Compound	Space group	System	Functional	r2SCAN E_ads(CH4, molecular) [eV]
VTiGe(0 0 1) surface	P4/nmm, #129	-	DFT-r2SCAN	-0.18
AlNiTb3O7(11-20) surface	P6_3, #173	-	DFT-r2SCAN	-0.37
V2Ba2O5(1 0 2) surface	P4/mmm, #123	-	DFT-r2SCAN	-0.19
SnIr2Zr2Te(1 1 2) surface	P-4m2, #115	-	DFT-r2SCAN	-0.31
ordered In0.125Ga0.875Sb(1 1 0) surface	F-43m, #216	-	DFT-r2SCAN	-0.09
AlNb3Hf2Si2As(0 1 1) surface	Pnma, #62	-	DFT-r2SCAN	-0.37
MgHf15C8N8	P1	(001) surface	DFT-r2SCAN	-0.14
GaRu3Sc4(1 1 0) surface	Im-3m, #229	-	DFT-r2SCAN	-0.11
VAl2O4(1 1 0) surface	P4_122, #91	-	DFT-r2SCAN	-0.26
VAlO3(01-12) surface	R-3, #148	-	DFT-r2SCAN	-0.29
NiLaGe2(1 3 1) surface	Cmcm, #63	-	DFT-r2SCAN	-0.23
Ti5Re2O14	P21/c	(21-1) surface	DFT-r2SCAN	-0.43